Calculated properties

reduced-density amorphous InGaZnO4 (ρ = 5.53 g cm⁻³), O atom (bonded to 1 Ga and 2 Zn; 1.70 Å from the defect) at an O vacancy holding two H (charge +2; as one H on metal and a hydroxyl; the missing O was bonded to 2 In and 1 Zn; nearest metals In at 2.1 Å, In at 2.1 Å, Zn at 2.6 Å, Zn at 3.6 Å and Zn at 3.6 Å) / HSE06 on r²SCAN geometries (remark: such values missed their lab check; a learned potential made the glass) / ¹⁷O quadrupole coupling C_Q (eQV_zz/h): 3.55 MHz